PBEsol on HSE06 geometries predicts that a nearest-neighbor V_{Al}–V_{O} pair in theta-aluminium oxide (charge 0, spin 1/2, on the Al site with 4 O at a mean 1.77 Å and the O site with 3 Al at a mean 1.83 Å, about Cs symmetry, nucleus: Al with 4 O at 1.73 to 1.80 Å, 3.21 Å from the atom with the most spin) (remark: the isotropic part lacks core polarization) has an isotropic ²⁷Al hyperfine coupling a of -0.80 MHz and an axial ²⁷Al hyperfine coupling b (A∥ = a + 2b) of 0.47 MHz.